4H-SiC in P63mc, F on C's site next to a vacancy of C, 4H polytype, charge +2, spin 1/2, on the quasi-cubic site of C and the quasi-cubic site of C, about C1 symmetry, nucleus: C with 4 Si at 1.86 to 1.90 Å, 4.85 Å from the atom with the most spin
functional: DFT-HSE06
principal ¹³C hyperfine value (smallest in size): 21.2 MHz
principal ¹³C hyperfine value (middle in size): 21.4 MHz
principal ¹³C hyperfine value (largest in size): 35.9 MHz
core-polarization part of the isotropic ¹³C hyperfine coupling: -4.64 MHz